First-principles data

Task: estimate the HLE17 result for BaScP2O8 (space group P-3m1).
Answer: density of states within about 0.4 eV of the Fermi level 0.773 states/eV per atom

Task: estimate the GGA-PBEsol result for cubic Ti₄Ni₇Ge₆ (space group Im-3m, #229).
Answer: density of states within about 0.4 eV of the Fermi level 0.891 states/eV per atom

Q: What does DFT-LDA give for hexagonal CoMoP₂ (space group P6₃/mmc, #194)?
A: The density of states within about 0.4 eV of the Fermi level is 0.411 states/eV per atom.

Q: What does GGA-PBEsol give for monoclinic ordered GaP₀.₂₅Sb₀.₇₅ (space group Cm, #8)?
A: The density of states within about 0.4 eV of the Fermi level is 0.057 states/eV per atom.

Q: What does HSE06 hybrid DFT give for the neutral V_Zn defect (site 3 of 3) in monoclinic CaAg₂Zn₉ (space group C2/m, #12) (simulation box of 36 atoms) (remark: doubtful: a label or description may not fit the structure that was computed)?
A: The density of states within about 0.4 eV of the Fermi level is 0.221 states/eV per atom.

Q: What does WC give for orthorhombic Zr₁₂Mn₂CuAu (space group Cmmm, #65)?
A: The density of states within about 0.4 eV of the Fermi level is 1.094 states/eV per atom.

Q: What does BEEF-vdW give for trigonal AgZn₇Ga₄ (space group P-3m1, #164)?
A: The density of states within about 0.4 eV of the Fermi level is 0.273 states/eV per atom.

Q: What does r2SCAN+D3(BJ)-ATM give for O substituting for Se (site 4 of 5) in Pt5SSe5Te4 (space group P3m1) (1 in 15)?
A: The density of states within about 0.4 eV of the Fermi level is 0.279 states/eV per atom.

Task: estimate the DFT-LDA result for monoclinic NiAlCu₃ (space group Cm, #8).
Answer: density of states within about 0.4 eV of the Fermi level 0.463 states/eV per atom

Q: What does rev-vdW-DF2 give for a neutral Ge vacancy in Ti3Ta2Ge3 (space group P63/mcm) (32-atom cell)?
A: The density of states within about 0.4 eV of the Fermi level is 0.744 states/eV per atom.

Task: estimate the GGA-PBEsol result for Ag substituting for Ni in B2 NiAl (space group Pm-3m) (1 in 16).
Answer: density of states within about 0.4 eV of the Fermi level 0.422 states/eV per atom

Q: What does DFT-LDA give for the neutral Ni_P defect in orthorhombic Ni₂PO₅ (space group Fddd, #70) (simulation box of 32 atoms)?
A: The density of states within about 0.4 eV of the Fermi level is 0.485 states/eV per atom, the spin polarisation near the Fermi level is -2.07 %, the net spin moment of the cell is 0.919 μB and the largest spin moment on one atom is 0.914 μB.

Task: estimate the r2SCAN+SOC result for the neutral V_Rh defect (site 1 of 2) in tetragonal LaSc₅Rh₄ (space group P4/mmm, #123) (simulation box of 40 atoms).
Answer: density of states within about 0.4 eV of the Fermi level 0.651 states/eV per atom

Q: What does GGA-PBEsol give for the Ge_Ga defect in hexagonal LaRu₂Ga₃ (space group P6/mmm, #191) (substituted fraction x = 1/18)?
A: The density of states within about 0.4 eV of the Fermi level is 0.796 states/eV per atom.

Q: What does r2SCAN meta-GGA give for a neutral Ag-on-Ca antisite in CaYAgIn (space group F-43m) (32-atom cell)?
A: The density of states within about 0.4 eV of the Fermi level is 0.494 states/eV per atom.

Task: estimate the rVV10 result for the neutral Fᵢ defect in monoclinic PdF₅ (space group C2/c, #15) (simulation box of 36 atoms).
Answer: density of states within about 0.4 eV of the Fermi level 0.797 states/eV per atom

Task: estimate the r2SCAN-L result for cubic Pt₃S₂O₂ (space group P4₂32, #208) (remark: doubtful).
Answer: density of states within about 0.4 eV of the Fermi level 0.920 states/eV per atom

Q: What does HSE06 hybrid DFT give for orthorhombic La₂Au₄Ga₃Si (space group C222, #21)?
A: The density of states within about 0.4 eV of the Fermi level is 0.405 states/eV per atom.

Task: estimate the BEEF-vdW result for the Ta_Nb defect (site 1 of 3) in trigonal Nb₃V₂C₂N₃ (space group P3m1, #156) (substituted fraction x = 1/12).
Answer: density of states within about 0.4 eV of the Fermi level 0.537 states/eV per atom

Q: What does r2SCAN meta-GGA give for monoclinic Fe₃Co₃PdNi₉ (space group Pm, #6)?
A: The density of states within about 0.4 eV of the Fermi level is 0.778 states/eV per atom, the spin polarisation near the Fermi level is -66.39 % and the largest spin moment on one atom is 3.131 μB.

Task: estimate the GGA-PBEsol result for Nb substituting for Zr in ZrCrNi4 (space group F-43m) (1 in 4) (remark: not the ground state).
Answer: density of states within about 0.4 eV of the Fermi level 1.048 states/eV per atom, spin polarisation near the Fermi level 7.54 %, net spin moment of the cell 17.92 μB and largest spin moment on one atom 3.168 μB

Q: What does GGA-PBEsol give for the K_Sr defect (12-fold site) in orthorhombic Sr₂Mg₅Si₃ (space group Cmm2, #35) (substituted fraction x = 1/6)?
A: The density of states within about 0.4 eV of the Fermi level is 0.300 states/eV per atom.

Task: estimate the vdW-DF3-opt1 result for the W_Zr defect in monoclinic Zr₄Nb₂C₃N₃ (space group C2/m, #12) (substituted fraction x = 1/12).
Answer: density of states within about 0.4 eV of the Fermi level 0.285 states/eV per atom

Q: What does GGA-PBEsol give for the Sn_Si defect in trigonal Ti₈Si₂C₃N₃ (space group P-3m1, #164) (25% Sn doping)?
A: The density of states within about 0.4 eV of the Fermi level is 0.326 states/eV per atom.